Task: estimate the r²SCAN with semicore states result for an O atom (bonded to 3 In and 1 Zn at 2.07 to 2.37 Å) in amorphous In-Zn mixed oxide with a molar In-to-Zn ratio of 2:1 (sample 8, generated by quenching, no defect introduced) (remark: such values missed their lab check; a learned potential made the glass).
Answer: ¹⁷O quadrupole coupling C_Q (eQV_zz/h) -2.63 MHz

Task: estimate the HSE06 on r²SCAN geometries result for an O atom (bonded to 3 In; 2.80 Å from the defect) at an O vacancy with one H 3.7 Å away (charge -1; as H on metal; the missing O was bonded to 2 In and 2 Zn; the metals nearest to the vacant site are Zn at 1.8 Å, In at 2.0 Å, Zn at 2.3 Å, In at 2.7 Å and In at 3.4 Å) in amorphous In-Ga-Zn oxide (In:Ga:Zn = 5:1:6) (remark: such values missed their lab check; a learned potential made the glass; it may ionize in a larger cell; metals trap two of the electrons, and in HSE06 such forms are almost never as stable as charge +1).
Answer: ¹⁷O quadrupole coupling C_Q (eQV_zz/h) 4.65 MHz

Q: What does LAK on r²SCAN geometries give for an O atom (bonded to 3 Ga and 1 Zn; 2.86 Å from the defect) at interstitial H (charge +1; as a hydroxyl; nearest metals Ga at 2.5 Å, Ga at 2.5 Å, Ga at 2.8 Å, Ga at 2.8 Å and In at 3.0 Å) in amorphous mixed oxide of indium, gallium and zinc in the atomic proportions 1:4:1 (remark: such values missed their lab check; a learned potential made the glass)?
A: The ¹⁷O quadrupole coupling C_Q (eQV_zz/h) is 1.12 MHz.

Task: estimate the r²SCAN result for an O atom (bonded to 2 In and 1 Ga; 2.81 Å from the defect) at an O vacancy (charge 0; the missing O was bonded to 2 In and 2 Ga; nearest metals In at 1.8 Å, Ga at 2.1 Å, Ga at 2.1 Å, In at 2.6 Å and Ga at 3.3 Å) in amorphous In-Ga mixed oxide with a molar In-to-Ga ratio of 1:2 (remark: such values missed their lab check; a learned potential made the glass).
Answer: ¹⁷O quadrupole coupling C_Q (eQV_zz/h) 4.41 MHz and asymmetry parameter of the nuclear quadrupole interaction 0.19

Q: What does r²SCAN with semicore states give for an O atom (bonded to 3 In and 1 Ga at 1.92 to 2.39 Å) in amorphous In-Ga-Zn oxide (In:Ga:Zn = 2:1:1) (defect-free, quenched sample 8) (remark: such values missed their lab check; a learned potential made the glass)?
A: The ¹⁷O quadrupole coupling C_Q (eQV_zz/h) is 2.64 MHz.

Task: estimate the r²SCAN with semicore states result for an O atom (bonded to 2 Ga and 1 Zn at 1.83 to 2.03 Å) in amorphous Ga-Zn mixed oxide with a molar Ga-to-Zn ratio of 5:1 (sample 3, generated by quenching, no defect introduced) (remark: such values missed their lab check; a learned potential made the glass).
Answer: ¹⁷O quadrupole coupling C_Q (eQV_zz/h) 5.73 MHz

Q: What does LAK on r²SCAN geometries give for an O atom (bonded to 2 In and 1 Ga; 2.69 Å from the defect) (the higher in coupling of 2 such) at an O vacancy holding two H (charge 0; as two H on metals; the missing O was bonded to 3 In and 1 Ga; nearest metals In at 1.9 Å, In at 2.1 Å, Ga at 2.4 Å, In at 2.5 Å and In at 3.9 Å) in amorphous In-Ga oxide (In:Ga = 1:1) (remark: such values missed their lab check; a learned potential made the glass)?
A: The ¹⁷O quadrupole coupling C_Q (eQV_zz/h) is 4.11 MHz.

Q: What does r²SCAN with semicore states give for an O atom (bonded to 2 Ga and 1 Zn at 1.85 to 1.89 Å) in amorphous mixed oxide of indium, gallium and zinc in the atomic proportions 1:1:2 (sample 8, generated by quenching, no defect introduced) (remark: such values missed their lab check; a learned potential made the glass)?
A: The ¹⁷O quadrupole coupling C_Q (eQV_zz/h) is 5.39 MHz.

Task: estimate the r²SCAN with semicore states result for an O atom (bonded to 2 In and 1 Ga at 1.86 to 2.24 Å) in amorphous In-Ga mixed oxide with a molar In-to-Ga ratio of 3:1 (sample 5, generated by quenching, no defect introduced) (remark: such values missed their lab check; a learned potential made the glass; the sign means little, as η is near 1).
Answer: ¹⁷O quadrupole coupling C_Q (eQV_zz/h) -4.32 MHz

Task: estimate the r²SCAN result for an O atom (bonded to 1 In and 2 Ga; 3.64 Å from the defect) (the higher in coupling of 2 such) at interstitial H (charge -1; as a hydroxyl; nearest metals Ga at 2.2 Å, In at 2.6 Å, Ga at 2.8 Å, Ga at 2.8 Å and Ga at 3.1 Å) in amorphous In-Ga oxide (In:Ga = 1:5) (remark: such values missed their lab check; a learned potential made the glass; metals trap two of the electrons, and in HSE06 such forms are almost never as stable as charge +1; includes a lasting rearrangement of the glass).
Answer: ¹⁷O quadrupole coupling C_Q (eQV_zz/h) 6.54 MHz and asymmetry parameter of the nuclear quadrupole interaction 0.58

Task: estimate the LAK on r²SCAN geometries result for an O atom (bonded to 1 In, 1 Ga and 1 Zn; 2.99 Å from the defect) at interstitial H (charge +1; as a hydroxyl; nearest metals Zn at 2.5 Å, Zn at 2.5 Å, Ga at 2.5 Å, In at 2.7 Å and In at 3.2 Å) in amorphous mixed oxide of indium, gallium and zinc in the atomic proportions 2:1:2 (remark: such values missed their lab check; a learned potential made the glass).
Answer: ¹⁷O quadrupole coupling C_Q (eQV_zz/h) 3.73 MHz

Task: estimate the r²SCAN result for an O atom (bonded to 1 In and 3 Zn; 3.18 Å from the defect) at interstitial H (charge +1; as a hydroxyl; nearest metals Zn at 2.3 Å, Zn at 2.4 Å, Zn at 2.5 Å, Ga at 2.6 Å and In at 2.9 Å) in amorphous InGaZnO4 (cooled at 3 K/ps) (remark: such values missed their lab check; a learned potential made the glass; includes a lasting rearrangement of the glass).
Answer: ¹⁷O quadrupole coupling C_Q (eQV_zz/h) -2.94 MHz and asymmetry parameter of the nuclear quadrupole interaction 0.15

Q: What does HSE06 on r²SCAN geometries give for an O atom (bonded to 4 Zn; 3.99 Å from the defect) at an O vacancy (charge +2; the missing O was bonded to 2 Ga and 1 Zn; nearest metals Ga at 1.9 Å, Zn at 2.2 Å, Zn at 3.3 Å, Zn at 3.5 Å and Zn at 3.5 Å) in amorphous Ga-Zn mixed oxide with a molar Ga-to-Zn ratio of 1:5 (remark: such values missed their lab check; a learned potential made the glass; includes a lasting rearrangement of the glass)?
A: The ¹⁷O quadrupole coupling C_Q (eQV_zz/h) is 3.01 MHz.

Q: What does LAK on r²SCAN geometries give for an O atom (bonded to 3 Ga at 1.86 to 1.90 Å) (the higher in coupling of 2 such) in amorphous Ga-Zn mixed oxide with a molar Ga-to-Zn ratio of 2:1 (sample 6, generated by quenching, no defect introduced) (remark: such values missed their lab check; a learned potential made the glass)?
A: The ¹⁷O quadrupole coupling C_Q (eQV_zz/h) is 5.85 MHz.

Task: estimate the r²SCAN result for an O atom (neighbours Zn at 1.98 Å (which has 4 O), In at 2.09 Å (5 O), In at 2.15 Å (5 O), In at 2.43 Å (5 O); 2.58 Å from the defect) at interstitial H (charge -1; as H on metal; nearest metals Zn at 1.8 Å, In at 1.8 Å, In at 2.7 Å, Zn at 3.3 Å and Zn at 3.3 Å) in amorphous mixed oxide of indium, gallium and zinc in the atomic proportions 3:2:1 (remark: such values missed their lab check; a learned potential made the glass; usually not the lowest form at this charge).
Answer: ¹⁷O quadrupole coupling C_Q (eQV_zz/h) 1.57 MHz and asymmetry parameter of the nuclear quadrupole interaction 0.22

Q: What does r²SCAN with semicore states give for an O atom (bonded to 2 In and 2 Zn at 2.00 to 2.19 Å) in amorphous In-Zn mixed oxide with a molar In-to-Zn ratio of 1:5 (sample 6, generated by quenching, no defect introduced) (remark: such values missed their lab check; a learned potential made the glass)?
A: The ¹⁷O quadrupole coupling C_Q (eQV_zz/h) is -2.53 MHz.

Q: What does LAK on r²SCAN geometries give for an O atom (bonded to 2 Ga and 1 Zn; 3.53 Å from the defect) at interstitial H (charge +1; as a hydroxyl; nearest metals Ga at 2.4 Å, Zn at 2.6 Å, Ga at 3.2 Å, Zn at 3.4 Å and Zn at 3.6 Å) in amorphous Ga-Zn mixed oxide with a molar Ga-to-Zn ratio of 1:1 (remark: such values missed their lab check; a learned potential made the glass; includes a lasting rearrangement of the glass)?
A: The ¹⁷O quadrupole coupling C_Q (eQV_zz/h) is 3.97 MHz.

Task: estimate the r²SCAN with semicore states result for an O atom (bonded to 3 Ga at 1.84 to 1.96 Å) in amorphous Ga2O3 (sample 7, generated by quenching, no defect introduced) (remark: such values missed their lab check; a learned potential made the glass).
Answer: ¹⁷O quadrupole coupling C_Q (eQV_zz/h) 6.13 MHz

Q: What does LAK on r²SCAN geometries give for an O atom (bonded to 1 In and 2 Zn; 3.34 Å from the defect) at an O vacancy (charge +2; the missing O was bonded to 2 In and 1 Ga; nearest metals In at 2.3 Å, Ga at 2.6 Å, In at 2.8 Å, Zn at 3.0 Å and In at 3.8 Å) in amorphous mixed oxide of indium, gallium and zinc in the atomic proportions 4:1:1 (remark: such values missed their lab check; a learned potential made the glass)?
A: The ¹⁷O quadrupole coupling C_Q (eQV_zz/h) is 5.11 MHz.

Q: What does HSE06 on r²SCAN geometries give for an O atom (bonded to 2 Ga and 1 Zn; 3.69 Å from the defect) at interstitial H (charge +1; as a hydroxyl; nearest metals Ga at 2.5 Å, Ga at 2.5 Å, Zn at 2.9 Å, In at 3.0 Å and In at 3.9 Å) in amorphous In-Ga-Zn oxide (In:Ga:Zn = 1:2:1) (remark: such values missed their lab check; a learned potential made the glass)?
A: The ¹⁷O quadrupole coupling C_Q (eQV_zz/h) is 5.39 MHz.

Q: What does r²SCAN with semicore states give for an O atom (bonded to 4 In at 2.12 to 2.35 Å) in amorphous In2O3 (sample 6, generated by quenching, no defect introduced) (remark: such values missed their lab check; a learned potential made the glass; the sign means little, as η is near 1)?
A: The ¹⁷O quadrupole coupling C_Q (eQV_zz/h) is -1.51 MHz.

Task: estimate the HSE06 on r²SCAN geometries result for an O atom (bonded to 2 In and 2 Zn; 2.83 Å from the defect) at an O vacancy (charge 0; the missing O was bonded to 2 In and 2 Zn; nearest metals In at 1.5 Å, In at 2.0 Å, Zn at 2.5 Å, Zn at 2.9 Å and Zn at 3.0 Å) in amorphous In-Zn oxide (In:Zn = 1:3) (remark: such values missed their lab check; a learned potential made the glass; includes a lasting rearrangement of the glass).
Answer: ¹⁷O quadrupole coupling C_Q (eQV_zz/h) -3.44 MHz

Q: What does r²SCAN give for an O atom (bonded to 2 In and 1 Ga; 3.01 Å from the defect) at an O vacancy (charge +2; the missing O was bonded to 4 In; nearest metals In at 2.3 Å, In at 2.5 Å, In at 2.5 Å, In at 3.1 Å and In at 3.6 Å) in amorphous In-Ga-Zn oxide (In:Ga:Zn = 10:1:1) (remark: such values missed their lab check; a learned potential made the glass)?
A: The ¹⁷O quadrupole coupling C_Q (eQV_zz/h) is 4.18 MHz and the asymmetry parameter of the nuclear quadrupole interaction is 0.76.

Q: What does r²SCAN with semicore states give for an O atom (bonded to 2 In and 2 Zn at 1.91 to 2.20 Å) in amorphous mixed oxide of indium, gallium and zinc in the atomic proportions 3:1:1 (sample 8, generated by quenching, no defect introduced) (remark: such values missed their lab check; a learned potential made the glass)?
A: The ¹⁷O quadrupole coupling C_Q (eQV_zz/h) is 2.74 MHz.